First-principles data

- InGaZnO4 [P2/m], Si on Ga's site next to interstitial O, Ga and Zn ordered in rows, charge 0, spin 1/2, about C1 symmetry, nucleus: Zn with 5 O at 2.00 to 2.28 Å, 2.36 Å from the atom with the most spin: HSE06 (remark: this charge is never the stable one; the isotropic part lacks core polarization) smallest-magnitude principal value of the ⁶⁷Zn hyperfine tensor -6.39 MHz, ⁶⁷Zn HFC tensor eigenvalue of intermediate magnitude -10.2 MHz, zinc-67 hyperfine interaction along the principal axis of strongest coupling -12.0 MHz
- ZnO (zinc oxide), substitutional Si impurity at the Zn site paired with a vacancy on the Zn sublattice, charge +1, spin 1/2, about C1 symmetry, nucleus: Zn with 4 O at 1.97 to 1.98 Å, 3.56 Å from the atom with the most spin: HSE06 (remark: the isotropic part lacks core polarization) smallest-magnitude principal value of the ⁶⁷Zn hyperfine tensor -1.53 MHz, ⁶⁷Zn HFC tensor eigenvalue of intermediate magnitude -1.71 MHz, zinc-67 hyperfine interaction along the principal axis of strongest coupling -1.91 MHz